Compound & Space group & Case & Method & Result \\
\hline
CuY$_{2}$Mg$_{3}$ & R$\bar{3}$m & neutral V$_{\mathrm{Y}}$, 24-atom cell & LDA+SOC & electronic DOS in a window of about ±0.4 eV centered on the Fermi energy 0.966 states/eV per atom \\
Ti$_{2}$HfSi$_{2}$(101) surface & P4/mbm & 7.5 Å film & r²SCAN & E$_{vac}$ − E$_{F}$ 3.76 eV \\
SrMgGaGe2 & I-4m2 & (100) surface, 4.3 Å film & HSE12s & theoretical band gap E$_{g}$ 0.00 eV \\
chalcopyrite ZnGeAs$_{2}$ & I$\bar{4}$2d & - & PET-MAD-S 1.6 (machine-learned potential) & bulk modulus K 65 GPa \\
AgLa$_{2}$P$_{2}$O & C2/m & Hg$_{\mathrm{Ag}}$, 1 in 6 & GGA-PBEsol & substitutional energy 0.58 eV \\
PtSn$_{3}$S$_{8}$ & P2/m & 2D sheet, 2 layers & HSE06+D3 & cleavage energy E$_{cl}$ 0.25 J/m^2 \\
ScHf6N8 & Fm-3m & - & r²SCAN & electronic DOS in a window of about ±0.4 eV centered on the Fermi energy 0.152 states/eV per atom \\
Cu$_{2}$NiIr(110) surface & P4mm & 9.2 Å film & r2SCAN+rVV10 & electronic DOS in a window of about ±0.2 eV centered on the Fermi energy 1.184 states/eV per atom \\
Y$_{2}$CBrCl & P1 & - & rev-vdW-DF2 & heat of formation -1.64 eV atom⁻¹ \\
Ru$_{3}$V(111) surface & Pm$\bar{3}$m & 8.7 Å film & HSE & theoretical band gap E$_{g}$ 0.00 eV \\
Cu$_{3}$ScY$_{2}$ & P4/mmm & - & HISS & theoretical band gap E$_{g}$ 0.00 eV \\
BaH4O2Br2 & C2/c & (001) surface, 7.6 Å film & r2SCAN+D3(BJ)-ATM & E$_{surf}$ 0.28 J/m^2 \\